DFT results

Formula; Space group; Theory; Result
YCu2In3; P6/mmm; r2SCAN meta-GGA; "ε″ (interband, 0.5 eV) 29; ε″ (interband, 0.75 eV) 25; ε″ (interband, 1 eV) 33; ε″ (interband, 1.25 eV) 38; ε″ (interband, 1.5 eV) 37; ε″ (interband, 2 eV) 28"
orthorhombic La3Si4; Cmcm, orthorhombic; r2SCAN meta-GGA; "ε″ (interband, 0.5 eV) 29; ε″ (interband, 0.75 eV) 29; ε″ (interband, 1 eV) 30; ε″ (interband, 1.25 eV) 30; ε″ (interband, 1.5 eV) 29; ε″ (interband, 2 eV) 23"
rhombohedral La3Ni8Zn; R3m, rhombohedral; r2SCAN meta-GGA; "ε″ (interband, 0.5 eV) 63; ε″ (interband, 0.75 eV) 51; ε″ (interband, 1 eV) 50; ε″ (interband, 1.25 eV) 41; ε″ (interband, 1.5 eV) 30; ε″ (interband, 2 eV) 24"
orthorhombic TaV4B6; Cmmm, orthorhombic; r2SCAN meta-GGA; "ε″ (interband, 3 eV) 17; ε″ (interband, 5 eV) 11"
Pd8InSi2; C2/m; r2SCAN meta-GGA; "ε″ (interband, 0.5 eV) 93; ε″ (interband, 0.75 eV) 50; ε″ (interband, 1 eV) 37; ε″ (interband, 1.25 eV) 23; ε″ (interband, 1.5 eV) 20; ε″ (interband, 2 eV) 14"
Sc5Au4Al; P4/mmm; r2SCAN meta-GGA; "ε″ (interband, 3 eV) 8.6; ε″ (interband, 5 eV) 7.2"
tetragonal Pt4Ag; I4/mmm, tetragonal; r2SCAN meta-GGA; "ε″ (interband, 0.5 eV) 136; ε″ (interband, 0.75 eV) 79; ε″ (interband, 1 eV) 57; ε″ (interband, 1.25 eV) 40; ε″ (interband, 1.5 eV) 33; ε″ (interband, 2 eV) 21"
orthorhombic V6W5Ru; Immm, orthorhombic; r2SCAN meta-GGA; "ε″ (interband, 3 eV) 23; ε″ (interband, 5 eV) 18"
tetragonal Pd5Pt2Cu; I4/mmm, tetragonal; r2SCAN meta-GGA; "ε″ (interband, 0.5 eV) 139; ε″ (interband, 0.75 eV) 72; ε″ (interband, 1 eV) 50; ε″ (interband, 1.25 eV) 38; ε″ (interband, 1.5 eV) 30; ε″ (interband, 2 eV) 18"
rhombohedral SrAgZn2; R3m, rhombohedral; r2SCAN meta-GGA; "ε″ (interband, 0.5 eV) 33; ε″ (interband, 0.75 eV) 20; ε″ (interband, 1 eV) 16; ε″ (interband, 1.25 eV) 12; ε″ (interband, 1.5 eV) 8.0; ε″ (interband, 2 eV) 7.4"
monoclinic Cu8Zn2Ga; C2/m, monoclinic; r2SCAN meta-GGA; "ε″ (interband, 0.5 eV) 57; ε″ (interband, 0.75 eV) 37; ε″ (interband, 1 eV) 12; ε″ (interband, 1.25 eV) 5.8; ε″ (interband, 1.5 eV) 3.3; ε″ (interband, 2 eV) 2.1"
Ca5Sb3; P63/mcm; r2SCAN+rVV10; "ε″ (interband, 0.5 eV) 1.2; ε″ (interband, 0.75 eV) 1.4; ε″ (interband, 1 eV) 3.3; ε″ (interband, 1.25 eV) 3.2; ε″ (interband, 1.5 eV) 5.0; ε″ (interband, 2 eV) 6.1"
Sr3Cu4Zn4; C2/m; r2SCAN meta-GGA; "ε″ (interband, 0.5 eV) 86; ε″ (interband, 0.75 eV) 41; ε″ (interband, 1 eV) 30; ε″ (interband, 1.25 eV) 27; ε″ (interband, 1.5 eV) 20; ε″ (interband, 2 eV) 9.5"
tetragonal VAl8; I4/mmm, tetragonal; r2SCAN meta-GGA; "ε″ (interband, 3 eV) 21; ε″ (interband, 5 eV) 5.5"
tetragonal La2Au4ZnGe3; P-4m2, tetragonal; r2SCAN meta-GGA; "ε″ (interband, 0.5 eV) 86; ε″ (interband, 0.75 eV) 34; ε″ (interband, 1 eV) 23; ε″ (interband, 1.25 eV) 17; ε″ (interband, 1.5 eV) 16; ε″ (interband, 2 eV) 19"
triclinic Ta4RuRh5; P-1, triclinic; r2SCAN meta-GGA; "ε″ (interband, 0.5 eV) 80; ε″ (interband, 0.75 eV) 51; ε″ (interband, 1 eV) 37; ε″ (interband, 1.25 eV) 33; ε″ (interband, 1.5 eV) 31; ε″ (interband, 2 eV) 31"